Q: What does PBE+D3(BJ) give for Te3O4 [Pmmm] (remark: doubtful: the gap is so narrow that the bands may be inverted)?
A: The mean electron mass is 0.84 electron masses.

Q: What does GGA-PBEsol give for Ti4N4SO [Cm] (+3.38% shear strain between [001] and [010])?
A: The mean electron mass is 1.03 electron masses.

Task: estimate the GGA-PBEsol result for InGaSTe [Pmn21] (-1.5% uniaxial strain along [100]) (remark: doubtful).
Answer: mean electron mass 0.24 electron masses

Q: What does LAK give for In2AlP2As [P3m1]?
A: The mean electron mass is 0.14 electron masses.

Q: What does PBE+D4 give for RbNaLi2O2 [Pmn2_1] (-1.2% uniaxial strain along [001])?
A: The mean electron mass is 0.46 electron masses.

Q: What does r²SCAN+rVV10 give for TiSnS2Se2 [P3m1] (remark: doubtful: the gap is so narrow that the bands may be inverted)?
A: The mean electron mass is 0.63 electron masses.

Task: estimate the GGA-PBE result for AlBN2 [R3m].
Answer: mean electron mass 0.43 electron masses

Task: estimate the optB88-vdW result for Hf2TiS6 [P-3m1] (-0.8% biaxial strain in the (0001) plane).
Answer: mean electron mass 0.73 electron masses

Q: What does r²SCAN give for Li4HfCO6 [C2]?
A: The mean electron mass is 1.56 electron masses.

Task: estimate the GLLB-SC result for ordered In0.5Ga0.5Se [P-6m2] (-0.8% biaxial strain in the (0001) plane).
Answer: mean electron mass 0.14 electron masses

Task: estimate the GGA-PBE result for CaAl2ZrO6 [R32] (remark: doubtful).
Answer: mean electron mass 1.41 electron masses

Task: estimate the GGA-PBE result for berlinite (aluminium phosphate) [P3_121].
Answer: mean electron mass 0.53 electron masses

Task: estimate the SCAN result for Sn2Hf2S7Se [P3m1].
Answer: mean electron mass 0.45 electron masses

Task: estimate the PBEsol+D3(BJ) result for CuTe2I [P2_1/c] (remark: doubtful).
Answer: mean electron mass 0.79 electron masses

Task: estimate the GGA-PBE result for Ga3B3N5As [Cm] (+2.4% uniaxial strain along [100]) (remark: doubtful: the gap is so narrow that the bands may be inverted).
Answer: mean electron mass 0.34 electron masses

Task: estimate the r²SCAN+D3(BJ) result for TaNb2VO10 [Pm] (remark: doubtful).
Answer: mean electron mass 1.48 electron masses